{"formula": "3C-SiC", "case": "Si-site As", "xc": "DD-RSH-CAM + a hydrogenic model with r²SCAN's band mass", "remark": "this method missed its lab check", "donor level (+/0) above E_v [eV]": 2.40, "donor level (+/0) below E_c [eV]": 0.04, "expt.": "SiC (4H, P63mc): defect level below the conduction band = 67 meV (for As, donor, hexagonal site, Hall effect)"}
{"formula": "hydroxylated α-Al2O3(0001), with 15.3 bridging OH per nm²", "case": "O atom (in AlHO; bonded to H and Al) of the adsorbed product of the step (O)2AlMe* + H2O → (O)2Al(OH)* + CH4 (earlier: AlMe3 monomer binds at O-H and loses Me as CH4, then the grafted group loses Me as CH4 to another O-H), coverage 0.73 per nm²", "xc": "HSE06 ΔSCF on r²SCAN+rVV10 geometries", "remark": "its lab check passed, but had no case like this; the product may have lower forms", "O 1s BE (vs. E_vac of the adsorbate-free surface, one-point calibration to experiment) [eV]": 536.14, "O 1s core-level shift with respect to the substrate line [eV]": 1.98}
{"formula": "amorphous In-Ga-Zn oxide (In:Ga:Zn = 2:3:1)", "case": "Ga atom (neighbours O at 1.80, 1.85 and 1.86 Å; H at 1.63 Å; nearest metal Ga at 3.07 Å; 1.63 Å from the defect) at an O vacancy holding one H (charge 0; as H on metal; the missing O was bonded to 1 In and 2 Ga; nearest metals Ga at 1.9 Å, In at 1.9 Å, Ga at 2.1 Å, Ga at 3.1 Å and Ga at 3.6 Å)", "xc": "r2SCAN meta-GGA", "remark": "a learned potential made the glass; this form is never the stable one in HSE06", "s-like net spin within the atom's PAW radius [electrons]": 0.035, "p contribution to the atom's net spin in its projector augmented-wave (PAW) sphere [electrons]": 0.047, "d-orbital spin population in the atom's PAW sphere [electrons]": 0.008}
{"formula": "cyclo[C(CH2CH3)CH2CH2CH2CH2CH2]* + * → cyclo[C(CH2CH3)CH2CH2CH2CH2CH]* + H* over Ru(0001)", "xc": "harmonic transition-state theory on r²SCAN+rVV10//rev-vdW-DF2", "remark": "the same calculation in rev-vdW-DF2 missed its lab check on barriers", "log₁₀ of the forward rate constant k_f (s⁻¹) at 200 °C": 7.8, "log₁₀ of the forward rate constant k_f (s⁻¹) at 300 °C": 8.7, "log₁₀ of the forward rate constant k_f (s⁻¹) at 400 °C": 9.3, "log10 of the reverse rate constant in s⁻¹ at 300 °C, per site at unit coverages": 1.3}
{"formula": "surface reaction MoF6(ads) + H(ads) → MoF5(ads) + HF(ads) on Si-terminated hexagonal MoSi2(10-11)", "xc": "optB88-vdW//rev-vdW-DF2", "remark": "the same calculation in rev-vdW-DF2 missed its lab check; the surface itself rearranges; only an estimate, as no saddle converged", "energy barrier measured from the isolated adsorbed reactants [eV]": 1.52}
{"formula": "Si–Si bond breaking by F⁻ attack on SiH2F-SiH3 in water (cluster model for Si)", "case": "with 3 extra explicit water molecules and 1 M etchant, via an associative route", "xc": "ωB97M-V/SMD//B3LYP-D4", "remark": "this method missed its lab check; rough, as its top isn't a saddle", "free energy of activation ΔG_act (25 °C, max. rise from reactants or any prior minimum) [kJ mol⁻¹]": 62.6, "log10 of the pseudo-first-order Eyring rate constant per bond in s⁻¹ at 25 °C and 1 mol/L etchant": 1.8, "common logarithm of the per-bond second-order rate constant k_2 in L mol⁻¹ s⁻¹ (Eyring theory, 25 °C, infinite dilution)": 2.2}
{"formula": "Zn at the Σ9 (114)[1-10] symmetric tilt grain boundary in bcc Mo", "case": "1.19 solute atoms per nm²", "xc": "DFT (PBEsol)", "remark": "the same calculation in r2SCAN missed its lab check", "segregation energy at the most stable site, relative to the most stable site in bulk Mo (negative = bound) [eV]": -0.66}
{"formula": "hydroxylated m-ZrO2(-111) (4.5 bridging OH nm⁻²) after exchange of 3.0 OH nm⁻² for Br", "case": "1.33 nm² supercell", "xc": "r²SCAN+rVV10", "remark": "from a provisional projection", "⟨ICOHP⟩ of Br–Zr bonds, added Br bound to 2 Zr [eV]": -2.32, "ICOBI-derived mean bond order of Br–Zr bonds formed by added Br having 2 Zr in the first coordination shell": 0.42}
{"formula": "amorphous In-Ga oxide (In:Ga = 1:1)", "case": "O atom (bonded to 2 In and 1 Ga; 3.80 Å from the defect) at an O vacancy holding two H (charge +2; as one H on metal and a hydroxyl; the missing O was bonded to 1 In and 2 Ga; nearest metals Ga at 1.8 Å, Ga at 1.9 Å, In at 2.4 Å, Ga at 3.4 Å and In at 3.8 Å)", "xc": "LAK on r²SCAN geometries", "remark": "such values missed their lab check; a learned potential made the glass", "C_Q (e²qQ/h) of ¹⁷O [MHz]": 4.15}
{"formula": "Si(100)(2×1) with Cl–Si–Si–Cl dimers after replacement of Cl by F to a coverage of 3.4 × 10¹⁴ atoms/cm²", "case": "recoil ejection of SiF from the surface, COM kick to SiF along the outward normal, 3 Si-Si bonds to slab, group's Si at depth 1.93 Å from topmost atom, A_cell = 1.18 nm², T = 0 K", "xc": "r²SCAN molecular dynamics", "remark": "not checked against measurements", "kinetic energy left in the outward centre-of-mass motion of SiF once free of the surface, estimated for a recoil of 8.091 eV [eV]": 0.09, "kinetic energy left in the outward centre-of-mass motion of SiF once free of the surface, estimated for a recoil of 9.13 eV [eV]": 1.59}
{"formula": "clean TiN(100)", "case": "reaction Si2Cl6 → SiCl3* + SiCl3* (dissociative adsorption; SiCl3 = trichlorosilyl), 1.16 nm² supercell", "xc": "transition-state theory on r²SCAN+rVV10", "remark": "this method missed its lab check on barriers", "base-10 logarithm of the rate constant (s⁻¹) at 100 °C, with the adsorbed state as the initial state": 4.4, "base-10 logarithm of the rate constant (s⁻¹) at 200 °C, with the adsorbed state as the initial state": 6.2, "base-10 logarithm of the rate constant (s⁻¹) at 300 °C, with the adsorbed state as the initial state": 7.4, "base-10 logarithm of the rate constant (s⁻¹) at 400 °C, with the adsorbed state as the initial state": 8.2}
{"formula": "the gas-phase ion-pair formation e⁻ + RuMe(CO) → RuMe⁻ + CO⁺ + e⁻", "xc": "r²SCAN-D4//ωB97X-D3(BJ)", "remark": "not checked against measurements", "0 K thermochemical threshold energy [eV]": 15.51}
{"formula": "β-LiAl", "xc": "r²SCAN + Boltzmann transport with electron-phonon scattering", "remark": "this method missed its lab check", "phonon-limited electrical resistivity at 295 K [uOhm cm]": 38.6, "EMFP at 295 K (ρλ product / phonon-limited resistivity) [nm]": 10.9}
{"formula": "amorphous In-Ga-Zn oxide (In:Ga:Zn = 2:1:1)", "case": "O atom (neighbours Zn at 1.89 Å (which has 5 O), Zn at 2.06 Å (5 O), In at 2.14 Å (5 O), In at 2.47 Å (5 O); 2.85 Å from the defect) at interstitial H (charge -1; as H on metal; nearest metals In at 1.8 Å, In at 1.9 Å, Ga at 2.8 Å, In at 3.4 Å and Ga at 3.5 Å)", "xc": "HSE06 ΔSCF on r²SCAN geometries", "remark": "not checked against measurements; a learned potential made the glass; usually not the lowest form at this charge; without the cell's charged background, about 0.2 eV higher per unit of positive charge", "O 1s BE shift vs. mean O BE of the defect-free film [eV]": -0.93}
{"formula": "aqueous-phase reaction of F⁻ with Ge(SiH3)F2-H (SiGe cluster model) that breaks the Ge-H bond", "case": "with 3 extra explicit water molecules and 1 M etchant, via an associative route", "xc": "ωB97M-V/SMD//B3LYP-D4", "remark": "this method missed its lab check; ωB97M-V's barriers for Ge and SiGe are far above those from measured etch rates", "gas-phase electronic term ΔE‡_gas of the Gibbs energy of activation at 25 °C [kJ mol⁻¹]": 61.0, "implicit-solvent correction to the activation free energy at 25 °C [kJ mol⁻¹]": 13.9, "ZPE contribution to ΔG‡ at 25 °C [kJ mol⁻¹]": -0.3, "thermal enthalpy contribution to the Gibbs free energy of activation at 25 °C [kJ mol⁻¹]": -6.4, "entropic contribution (−TΔS‡) to the Gibbs free energy of activation at 25 °C [kJ mol⁻¹]": 70.1}
{"formula": "lone Cu adatom on Cu(111) precovered with 0.25 ML of I", "xc": "RPBE", "remark": "not checked against measurements; the added element's arrangement is assumed", "lowest-barrier direction's hop activation energy [eV]": 0.124}
{"formula": "amorphous In-Ga-Zn oxide (In:Ga:Zn = 1:3:2)", "case": "Zn atom (neighbours O at 1.93, 2.02, 2.03 and 2.32 Å; H at 1.82 Å; nearest metal Ga at 2.96 Å; 1.82 Å from the defect) at an O vacancy holding one H (charge 0; as H on metal; the missing O was bonded to 1 In, 1 Ga and 1 Zn; nearest metals Zn at 1.8 Å, Ga at 1.8 Å, In at 2.5 Å, Ga at 3.1 Å and Zn at 3.2 Å)", "xc": "LAK on r²SCAN geometries", "remark": "a learned potential made the glass; this form is never the stable one in HSE06", "s-like net spin within the atom's PAW radius [electrons]": 0.007, "p contribution to the atom's net spin in its projector augmented-wave (PAW) sphere [electrons]": 0.007, "d-orbital spin population in the atom's PAW sphere [electrons]": 0.006}
{"formula": "a 3-atom Mo cluster on α-cristobalite SiO2(101) with 4.9 single silanols per nm²", "case": "unreacted with the surface", "xc": "r²SCAN+rVV10", "remark": "this method missed its lab check; rests on an intact structure that is metastable against reacting with the surface; the flat form isn't level", "energy of the heaped or upright form less the flat-lying form [eV]": 0.13}
{"formula": "monoclinic HfO2(-111) hydroxylated to 2.3 bridged and 2.3 terminal OH groups/nm²", "case": "O atom (in C2H7OSi; bonded to H and Si, and to Hf of the surface) of the adsorbed product of the step O-SiMe2(NMe2)* + H2O → O-SiMe2(OH)* + HNMe2 (earlier: SiMe2(NMe2)2 binds at O-H and loses NMe2 as HNMe2), 0.76 nm⁻² coverage", "xc": "HSE06 ΔSCF on r²SCAN+rVV10 geometries", "remark": "not checked against measurements; the product may have lower forms", "O 1s binding energy shift relative to O bonded to 2 H in gas-phase H2O [eV]": -1.66}
{"formula": "polar orthorhombic (Pca21) Hf0.5Zr0.5O2 with Y on 6.25% of the cation sites and compensating vacancies on 1.56% of the O sites", "case": "(111) epitaxial film, biaxial strain of +1%, alloy modelled by one Hf15Zr15Y2O63 SQS, spatially uniform switching by oxygen transit through the metal planes, via Pbcm", "xc": "DFT-LDA", "remark": "the same calculation in r2SCAN+rVV10 missed its lab check; real films switch at far lower fields", "intrinsic coercive field from the maximum slope of the switching path, forward [MV/cm]": 19.6, "backward intrinsic coercive field (maximum-slope estimate from the switching path) [MV/cm]": 18.3}
{"formula": "low-density amorphous InGaZnO4 (4.75 g/cm³)", "case": "In atom (bonded to 5 O; 2.55 Å from the defect) at interstitial H (charge -1; as a hydroxyl; nearest metals Ga at 2.3 Å, In at 2.6 Å, Zn at 3.0 Å, Ga at 3.1 Å and In at 3.1 Å)", "xc": "HSE06 on r²SCAN geometries", "remark": "such values missed their lab check, which had only other elements; a learned potential made the glass; metals trap two of the electrons, and in HSE06 such forms are almost never as stable as charge +1", "¹¹⁵In quadrupole coupling C_Q (eQV_zz/h) [MHz]": -227}
{"formula": "wurtzite ZnO", "sg": "P63mc", "case": "In on Zn's site next to a vacancy of Zn, charge +1, spin 1, about Cs symmetry, nucleus: In with 4 O at 1.99 to 2.14 Å, part of the defect, 4.57 Å from the atom with the most spin", "xc": "DD-PBE0 on HSE06 geometries", "remark": "the isotropic part lacks core polarization", "Fermi contact hyperfine parameter a of ¹¹⁵In [MHz]": -5.90, "¹¹⁵In dipolar hyperfine coupling T (A∥ = A_iso + 2T) [MHz]": 0.13}
{"formula": "the reaction BN* → B* + N* on Si-terminated CoSi2(111)", "xc": "harmonic transition-state theory on rev-vdW-DF2", "remark": "this method missed its lab check on barriers; the surface itself rearranges; the saddle has no imaginary mode on a rigid slab", "log10 of the reverse rate constant in s⁻¹ at 300 °C, per site at unit coverages": 9.2}
{"formula": "gaseous InCl(OH)⁻", "case": "singlet, anion of: chloro(hydroxo)indium", "xc": "ωB97X-D3(BJ)", "ω_harm (mode 1 of 6, numbered by increasing wavenumber) [1/cm]": 130, "ω_harm (mode 2 of 6, numbered by increasing wavenumber) [1/cm]": 215, "ω_harm (mode 3 of 6, numbered by increasing wavenumber) [1/cm]": 417, "ω_harm (mode 4 of 6, numbered by increasing wavenumber) [1/cm]": 471, "ω_harm (mode 5 of 6, numbered by increasing wavenumber) [1/cm]": 707, "ω_harm (mode 6 of 6, numbered by increasing wavenumber) [1/cm]": 3863}